When Rh(C2H5)(CO)2 adsorbed on Al/Rh-terminated RhAl(110) is calculated with rev-vdW-DF2, the shortest adsorbate-to-substrate Rh–Al bond distance is 2.44 Å, the shortest rhodium-rhodium bond from adsorbate to surface is 2.79 Å, the shortest adsorbate-to-substrate C–Rh bond distance is 2.10 Å, the longest intra-adsorbate Rh-C bond length is 2.16 Å, the r(C–C) within the adsorbate is 1.51 Å and the C–O bond distance in the adsorbate is 1.18 Å.